Calculated properties

At the DFT-r2SCAN level, dilute B at the Ge position in C54 TiGe₂ shows a heat of solution at saturation of 2.76 eV and a change of volume of -8.4 Å³ per solute atom.

According to DFT-r2SCAN, dilute Ti at the Ta position in δ-TaN has a heat of solution at saturation of -0.44 eV and a change of volume of -3.4 Å³ per solute atom.

According to DFT-r2SCAN, a dilute Ta solute in ZrRhSn (space group P-62c) (remark: it replaces Zr) has a heat of solution at saturation of 0.76 eV and a change of volume of -4.2 Å³ per solute atom.

At the DFT-r2SCAN level, a dilute V solute in ScMnGe (space group P6̄2m) (remark: it replaces Sc) shows a heat of solution at saturation of -0.13 eV, a change of volume of -6.5 Å³ per solute atom and a solute moment of 2.2 μB.

At the DFT-r2SCAN level, a dilute Cu solute in Ca₅Zn₃ (space group I4/mcm) (remark: it replaces Zn) shows a heat of solution at saturation of 0.04 eV and a change of volume of -6.6 Å³ per solute atom.

According to DFT-r2SCAN, a dilute V solute in LaIrSi (space group P213) (remark: it replaces Si) has a heat of solution at saturation of 1.28 eV, a change of volume of 4.6 Å³ per solute atom and a solute moment of 0.9 μB.

According to DFT-r2SCAN, a dilute In solute in Zr₃Ge (space group P4₂/n) (remark: it replaces Ge) has a heat of solution at saturation of 0.76 eV and a change of volume of 9.4 Å³ per solute atom.

According to DFT-r2SCAN, a dilute Ta solute in L10 NiPt (space group P4/mmm) (remark: it replaces Ni) has a heat of solution at saturation of 0.17 eV, a change of volume of 7.2 Å³ per solute atom and a solute moment of -0.1 μB.

At the DFT-r2SCAN level, a dilute Ga solute in MAX-phase Zr₂InN (remark: it replaces In) shows a heat of solution at saturation of 0.46 eV and a change of volume of -4.6 Å³ per solute atom.

At the DFT-r2SCAN level, a dilute Cr solute in Hf₃Si₂ (space group P4/mbm) (remark: it replaces Hf) shows a heat of solution at saturation of 0.68 eV, a change of volume of -6.0 Å³ per solute atom and a solute moment of 3.2 μB.

According to DFT-r2SCAN, dilute O at the C position in Ti₇TaC₈ (space group Fm3̄m) has a heat of solution at saturation of -0.07 eV and a change of volume of -0.4 Å³ per solute atom.

According to DFT-r2SCAN, a dilute Ga solute in Fe2P-type Pd₂Si (remark: it replaces Si) has a heat of solution at saturation of -0.12 eV and a change of volume of 2.5 Å³ per solute atom.

At the DFT-r2SCAN level, a dilute Y solute in NiPt₃ (space group P4/mmm) (remark: it replaces Pt) shows a heat of solution at saturation of 1.31 eV and a change of volume of 8.1 Å³ per solute atom.

According to DFT-r2SCAN, a dilute Pt solute in fluorite-type CoSi₂ (remark: it replaces Co) has a heat of solution at saturation of -0.02 eV and a change of volume of 9.1 Å³ per solute atom.

According to DFT-r2SCAN, a dilute Si solute in A15 Ti₃Sb (remark: it replaces Sb) has a heat of solution at saturation of 0.59 eV and a change of volume of -7.8 Å³ per solute atom.

According to DFT-r2SCAN, a dilute Ga solute in La3Ni3Zn (space group Cmcm) (remark: it replaces Zn) has a heat of solution at saturation of 0.12 eV and a change of volume of 0.9 Å³ per solute atom.